Q: What does r²SCAN give for a lead-on-lanthanum substitution in orthorhombic La<sub>2</sub>CuO<sub>4</sub> (1/8 substitution)?
A: The substitution energy E<sub>sub</sub> is 6.31 eV.

Task: estimate the optB86b-vdW result for an aluminum-on-silicon substitution in Hf<sub>2</sub>ZrSiC<sub>4</sub> (space group P3m1) (1/4 substitution) (remark: doubtful: it includes the strain energy of another functional's geometry).
Answer: substitution energy E<sub>sub</sub> 0.22 eV

Task: estimate the rVV10 result for an aluminum-on-arsenic substitution in Sb<sub>2</sub>AsS<sub>2</sub> (space group C2/m) (1/6 substitution).
Answer: substitution energy E<sub>sub</sub> 0.64 eV

Task: estimate the SevenNet-0 (machine-learned potential) result for an aluminum-on-tin substitution (site 1 of 4) in ordered Sn<sub>0.25</sub>Si<sub>0.25</sub>Ge<sub>0.5</sub> (space group P3m1) (1/12 substitution).
Answer: substitution energy E<sub>sub</sub> -0.40 eV

Q: What does r²SCAN+SOC give for a phosphorus-on-carbon substitution (next to 3 Ta and 3 Ti) in TaTi<sub>2</sub>C<sub>3</sub> (space group P-3m1) (1/12 substitution)?
A: The substitution energy E<sub>sub</sub> is 1.74 eV.

Task: estimate the GGA-PBEsol result for a titanium-on-iridium substitution in pyrite-type IrO<sub>2</sub> (1/16 substitution).
Answer: substitution energy E<sub>sub</sub> -6.36 eV

Task: estimate the PET-MAD-S 1.6 (machine-learned potential) result for an indium-on-aluminum substitution in Ca<sub>2</sub>AlGeP (space group P-1) (1/6 substitution).
Answer: substitution energy E<sub>sub</sub> 0.56 eV

Q: What does r²SCAN give for Zn substituting for Al (site 4 of 6) in Co7Al12 (space group P-1) (1 in 24)?
A: The substitution energy E<sub>sub</sub> is 0.40 eV.

Q: What does MACE-MPA-0 (machine-learned potential) give for a hafnium-on-vanadium substitution (site 1 of 3) in V<sub>5</sub>S<sub>8</sub> (space group C2/m) (1/10 substitution)?
A: The substitution energy E<sub>sub</sub> is -1.35 eV.

Q: What does WC give for a hafnium-on-magnesium substitution in chalcopyrite MgSiP<sub>2</sub> (1/10 substitution) (remark: doubtful: it includes the strain energy of another functional's geometry)?
A: The substitution energy E<sub>sub</sub> is 1.58 eV.

Task: estimate the GGA-PBEsol result for a bromine-on-oxygen substitution (site 4 of 5) in Sr<sub>2</sub>Ta<sub>2</sub>O<sub>7</sub> (space group Cmcm) (1/28 substitution).
Answer: substitution energy E<sub>sub</sub> 3.95 eV

Q: What does SevenNet-0+D3(BJ) (machine-learned potential) give for a cesium-on-barium substitution (6-fold site) in Ba<sub>3</sub>SeO<sub>6</sub> (space group R-3) (1/9 substitution)?
A: The substitution energy E<sub>sub</sub> is 3.80 eV.

Q: What does r²SCAN give for Pb substituting for Al in Ag3Al (space group C2/m) (1 in 8)?
A: The substitution energy E<sub>sub</sub> is 0.82 eV.

Task: estimate the HSE result for a tantalum-on-titanium substitution in TiMoCu (space group P4/nmm) (1/8 substitution).
Answer: substitution energy E<sub>sub</sub> 0.41 eV

Q: What does r²SCAN give for a rhenium-on-copper substitution in SrCuO<sub>2</sub> (space group Cmcm) (1/8 substitution) (remark: doubtful: the cells may be in different spin or electronic states, so their differences needn't come from the stated change)?
A: The substitution energy E<sub>sub</sub> is 0.31 eV.

Task: estimate the PET-OMAD-S (machine-learned potential) result for I substituting for Te (site 1 of 3) in Hg6SeTe5 (space group P2) (1 in 10).
Answer: substitution energy E<sub>sub</sub> -0.42 eV

Task: estimate the GAM result for Pb substituting for Ag in hcp Ag (space group P63/mmc) (1 in 36) (remark: doubtful: it includes the strain energy of another functional's geometry).
Answer: substitution energy E<sub>sub</sub> 0.19 eV

Q: What does optB88-vdW give for a selenium-on-phosphorus substitution (site 3 of 7) in In<sub>4</sub>GaAl<sub>2</sub>P<sub>7</sub> (space group Imm2) (1/14 substitution) (remark: doubtful: it includes the strain energy of another functional's geometry)?
A: The substitution energy E<sub>sub</sub> is 0.47 eV.

Q: What does OFR2 give for a lead-on-tin substitution in Ti<sub>2</sub>SnN (space group P6<sub>3</sub>/mmc) (1/8 substitution) (remark: doubtful: it includes the strain energy of another functional's geometry)?
A: The substitution energy E<sub>sub</sub> is 0.58 eV.

Q: What does r²SCAN+D3(BJ) give for Zr substituting for Ti in TiSn2S2Se4 (space group P-3m1) (1 in 4)?
A: The substitution energy E<sub>sub</sub> is -0.94 eV.

Task: estimate the r²SCAN+SOC result for a zirconium-on-tantalum substitution (next to 3 Ge, 5 Si, 2 Ta and 2 Ti) in Ta<sub>2</sub>Ti<sub>6</sub>Si<sub>5</sub>Ge<sub>3</sub> (space group Pm) (1/4 substitution) (remark: doubtful: it includes the strain energy of another functional's geometry).
Answer: substitution energy E<sub>sub</sub> -0.70 eV

Task: estimate the DFT-LDA result for a nickel-on-platinum substitution in TaPtCuZn (space group F-43m) (1/8 substitution) (remark: doubtful: it includes the strain energy of another functional's geometry).
Answer: substitution energy E<sub>sub</sub> 0.77 eV

Task: estimate the r²SCAN result for a phosphorus-on-nitrogen substitution in Co<sub>8</sub>N (space group Fm-3m) (1/4 substitution).
Answer: substitution energy E<sub>sub</sub> 1.33 eV

Q: What does GGA-PBEsol give for an arsenic-on-silicon substitution (site 2 of 4) in SnSi<sub>2</sub> (space group P2/m) (1/16 substitution)?
A: The substitution energy E<sub>sub</sub> is 0.13 eV.